| Formula | Symmetry | Case | Theory | Remark | Result |
|---|---|---|---|---|---|
| Mo3Si | Pm-3n, #223 | Cr(Si) | PBEsol on r2SCAN geometries | - | atomic magnetic moment of chromium 0.99 μ_B |
| fluorinated β-Ga2O3 (010) surface with an F coverage of 11.6 nm⁻² | - | ligand transfer F* + AlCl(CH3)2 → Cl* + AlF(CH3)2, which hands Cl to a top Ga atom (originally bonded to 3 F and 2 O; already with 2 Cl in place of as many F), 1.37 nm² cell | HSE06-D3(BJ)//r2SCAN+rVV10 | not checked against measurements; the surface is metastable, as it has a lower form | lowest bound-state energy found, referenced to the separated reactants -2.75 eV |
| alpha-Al2O3 | - | Y(Al)–La(Al), charge +2, spin 1, about C1 symmetry, nucleus: Al with 5 O at 1.78 to 2.01 Å, 2.28 Å from the atom with the most spin | DFT-HSE06 | - | ²⁷Al C_Q 7.61 MHz; electric field gradient asymmetry parameter 0.88; spin density integrated over the atom's Voronoi cell -0.006 electrons; integrated s spin density inside the atomic PAW sphere -0.002 electrons; PAW-sphere p spin population of the atom -0.004 electrons; atomic d spin population ρ_d (PAW sphere) -0.001 electrons |
| clean rutile TiO2(110) slab | - | ordered monolayer of the thiol C6H5F9S (R-SH → RS* + H*, R = 1H,1H,2H,2H-perfluorohexyl, H* on a surface anion), 3.49 molecules per nm², 2 per cell | r2SCAN+rVV10 on rev-vdW-DF2 geometries | this kind of calculation missed its lab check; sensitive to the slab's thickness; such changes were mostly too negative; protons moved, so the layer isn't quite the equation's product | work function change upon coating (vacuum level shift, no band bending) 0.16 eV |
| amorphous In-Ga-Zn oxide (In:Ga:Zn = 4:1:1) | - | Ga atom (bonded to 4 O; 2.87 Å from the defect) at interstitial H (charge -1; as a hydroxyl; nearest metals In at 2.6 Å, In at 2.7 Å, In at 2.7 Å, In at 2.7 Å and In at 2.7 Å) | HSE06 on r2SCAN geometries | such values missed their lab check; a learned potential made the glass; the structure isn't a minimum in HSE06; it may ionize in a larger cell; metals trap two of the electrons, and in HSE06 such forms are almost never as stable as charge +1 | C_Q (e²qQ/h) of ⁷¹Ga 9.2 MHz |
| initially bare Cu(110), then modified (added Br: 11.2 per nm²) | - | recoil ejection of Br from the surface, kick along the outward normal to the Br atom, which has 2 Br-Cu bonds to the surface and is outermost, 0.72 nm² cell at 0 K, one trajectory after a recoil of 4.446 eV | r2SCAN molecular dynamics | - | instantaneous restoring force experienced by Br at time 16.46 fs 1.69 eV/Å; instantaneous restoring force experienced by Br at time 35.04 fs 1.93 eV/Å; instantaneous restoring force experienced by Br at time 56.96 fs 1.60 eV/Å; instantaneous restoring force experienced by Br at time 78.82 fs 1.26 eV/Å; instantaneous restoring force experienced by Br at time 110.67 fs 0.75 eV/Å; instantaneous restoring force experienced by Br at time 152.52 fs 0.40 eV/Å |
| clean TiN(100) surface | - | C atom (in C5H2F5O2; bonded to 2 C and O; one of 2 alike) of reacted hexafluoroacetylacetone (enol) (split into C5H2F5O2 (on Ti) and F (on Ti)), coverage 0.86 per nm² | RPBE ΔSCF on r2SCAN+rVV10 geometries | not checked against measurements; other products may be lower | core-level C 1s binding-energy shift (relative to C bonded to O and 2 C in gaseous Hhfac, a mean over 2 such atoms, after adding the adsorbate-free surface's work function) -4.56 eV |
| bare Si(100), with buckled dimers (p(2×2)) | - | one impact of a neutral 25 eV Ar atom, incident along the normal, aimed at a point 0.1 Å from the highest Si atom, on a line that passes 0.10 Å from Si at the top and 1.82 Å from Si 1.4 Å below the top, slab at 0 K | PBEsol on r2SCAN geometries | not checked against measurements; not converged with the k-mesh; one trajectory, not a mean | E_final − E_initial (relaxed slab + outgoing species at rest vs. untouched slab + free projectile) 2.67 eV |
| the reaction H2* → 2 H* on Ru(10-15) precovered with 2.4 acac per nm² | - | 1.69 nm² cell, acac: acetylacetonate | harmonic transition-state theory on optB88-vdW//rev-vdW-DF2 | the same calculation in rev-vdW-DF2 missed its lab check on clean surfaces' barriers; it may split as it lands | decadic logarithm of the forward rate coefficient in s⁻¹ at 200 °C 12.4; decadic logarithm of the forward rate coefficient in s⁻¹ at 300 °C 12.5; decadic logarithm of the forward rate coefficient in s⁻¹ at 400 °C 12.6 |
| shorted metal-ferroelectric-metal structure of Pca2_1 Hf0.5Zr0.5O2(001) with Ta-terminated TaN(111) as top and bottom electrodes | - | 8 cation planes thick, ordered alloy, rock-salt TaN strained to fit the film, abrupt single-domain model, polarization counted from cubic fluorite, with 1/2 O removed and 1/2 N added for each outermost cation at its top interface, at the bottom electrode | LDA on r2SCAN+rVV10 geometries | the same calculation in r2SCAN+rVV10 missed its lab check; an electrode reconstructed; a band edge is near the Fermi level in r2SCAN+rVV10, so carriers may spill into the film; electrons in the film probably pin an interface's barrier; includes any change in the interface's bonding | change in the interfacial barrier E_C − E_F on ferroelectric switching (P away from minus toward the electrode) -0.83 eV |
| hydroxylated α-cristobalite SiO2(101) (single silanols, 4.9 OH/nm²) | - | reaction O-Al(OH)(OiPr)* + H2O → O-Al(OH)2* + iPrOH (co-reactant's ligand exchange; following O-H* + AlMe2(OiPr) → O-AlMe(OiPr)* + CH4 and then O-AlMe(OiPr)* + H2O → O-Al(OH)(OiPr)* + CH4; the grafted Al is bonded to one O and one OH of the surface), 1.63 nm² cell | transition-state theory on HSE06-D3(BJ)//r2SCAN+rVV10 | r2SCAN+rVV10 missed its lab check on barriers; the products lie above the transition state | log10 k for the surface reaction of the adsorbed reactant (k in s⁻¹, 100 °C) 9.6; log10 k for the surface reaction of the adsorbed reactant (k in s⁻¹, 200 °C) 10.3; log10 k for the surface reaction of the adsorbed reactant (k in s⁻¹, 300 °C) 10.7; log10 k for the surface reaction of the adsorbed reactant (k in s⁻¹, 400 °C) 11.0 |
| H interstitial near the amorphous SiO2/monolayer MoS2 interface | - | 0.4 Å into the monolayer MoS2 from interface 1, bonded to 1 O at charge +1, bonded to 1 H at charge -1, Fermi level at the VBM of monolayer MoS2, against H2 molecules | r2SCAN+rVV10 | one site in one model; includes a wider rearrangement of the stack; its depth differs with its charge; not checked against measurements | formation energy of the +1 charge state 0.02 eV |